Simulation summary

According to BEEF-vdW, the (110) facet of cobalt pyrovanadate (Co2V2O7) in C2/m, no. 12 (9.8 Å film) has a workfunction of 6.38 eV.
At the HSE06 hybrid DFT level, Mg2PtPd3 in Cmmm, no. 65 shows a density of states within about 0.2 eV of the Fermi energy of 0.293 states/eV per atom.
According to r2SCAN meta-GGA, the BaPdIn (001) surface in P213, no. 198 (10.7 Å film) has a surface formation energy of 0.68 J/m².
At the r2SCAN meta-GGA level, Sr3In7Ga4 in P-1, no. 2 shows a density of states within about 0.4 eV of the Fermi energy of 0.329 states/eV per atom.